Simulation summary

1. CuC10N2H6I4Br2 (space group #2): r2SCAN+rVV10 hole effective mass mh* at 12° from the (100) normal 3.2 m_e, mh at 17° to [001] 15 m_e, hole effective mass mh* at 14° from the b* axis 39 m_e
2. BaBe2(PO4)2 (space group #164): r²SCAN ab-plane hole mass 1.1 m_e
3. KAc2NpO6(O2) (space group #10): r²SCAN effective hole mass 3° away from the [101] direction 3.4 m_e, effective hole mass 18° away from the [10−1] direction 19 m_e
4. C17H40N8O10 (space group #5): r2SCAN+rVV10 hole effective mass along b 16 m_e, hole effective mass along [100] 46 m_e